Calculated properties

formula; system; theory; remark; result
clean Cu(111) surface; inhibitor layer of (diethylamino)trimethylsilane (bound by SiMe3(NEt2) → SiC7H18N* + ½ H2), slab cell with a surface area of 1.48 nm²; rev-vdW-DF2//r2SCAN+rVV10; "r2SCAN+rVV10 missed its lab check on layers' densities and losses; this layer may not form"; mean reaction energy of the molecules added between 0 and 0.7 per nm² -0.07 eV
adsorbate-free α-Al2O3(0001); ordered monolayer of the sulfonic acid C4H10O3S (R-SO3H → RSO3* + H*, R = butyl, H* on a surface anion); BEEF-vdW on rev-vdW-DF2 geometries; "not checked against measurements; a small difference, which magnifies errors"; "differential reaction energy per molecule from 2.56 to 3.41 molecules/nm² (negative = favorable) -3.8 eV; differential reaction energy per molecule from 3.41 to 5.11 molecules/nm² (negative = favorable) -0.4 eV"
(-111) face of bare monoclinic HfO2; ordered monolayer of the sulfonic acid C12H26O3S (R-SO3H → RSO3* + H*, R = dodecyl, H* on a surface anion); r2SCAN+rVV10 on rev-vdW-DF2 geometries; "not checked against measurements; a small difference, which magnifies errors"; differential reaction energy per molecule from 2.29 to 4.58 molecules/nm² (negative = favorable) -2.6 eV
bare Mo(110); inhibitor layer of butyl(dimethylamino)dimethylsilane (bound by SiMe2(nBu)(NMe2) → SiC8H20N* + ½ H2), 1.54 nm² cell; optB88-vdW//r2SCAN+rVV10; "r2SCAN+rVV10 missed its lab check on layers' densities and losses; its electronic state is in doubt"; mean reaction energy of the molecules added between 2 and 2.6 per nm² -0.47 eV
amorphous SiO2 film surface with an areal OH density of 4.1/nm²; inhibitor layer of phenylphosphonic acid (bound by PhPO3H2 + OH* → PC6H6O3* + H2O), slab cell with a surface area of 1.45 nm²; HSE06-D3(BJ)//r2SCAN+rVV10; "r2SCAN+rVV10 missed its lab check on layers' densities and losses; one patch of a glass that a learned potential made; the slab has a lower form"; "mean reaction energy of the molecules added between 0 and 0.7 per nm² -1.08 eV; mean reaction energy of the molecules added between 0.7 and 1.4 per nm² -0.86 eV; mean reaction energy of the molecules added between 1.4 and 2.1 per nm² -1.56 eV; mean reaction energy of the molecules added between 2.1 and 2.8 per nm² -0.55 eV; mean reaction energy of the molecules added between 2.8 and 3.4 per nm² -0.46 eV; mean reaction energy of the molecules added between 3.4 and 4.1 per nm² -0.01 eV"